Simulation summary

HfTi2Ru3Fe3Ge3 (Imm2, orthorhombic) by HSE06 -> orientationally averaged effective hole mass (harmonic average) 0.294 m0, formation energy referenced to the F-43m phases of TiRuFeGe and HfRuFeGe 8.852 meV/atom
ordered InP0.6As0.4 (I-4m2, tetragonal) by PBEsol+D3(BJ) (remark: doubtful: the gap is so narrow that the bands may be inverted) -> orientationally averaged effective hole mass (harmonic average) 0.051 m0
Ga3B2P5 (Imm2, orthorhombic) by HISS -> orientationally averaged effective hole mass (harmonic average) 0.355 m0, G_VRH 89.68 GPa, E_Hill 214.9 GPa, ω_max(Γ) of the simulation cell 738.6 cm-1, isotropic Poisson ratio (VRH) 0.198, theoretical Vickers hardness (H_v, empirical model) 13.54 GPa
NaMgVO4 (Cmcm, orthorhombic) by r2SCAN -> orientationally averaged effective hole mass (harmonic average) 2.780 m0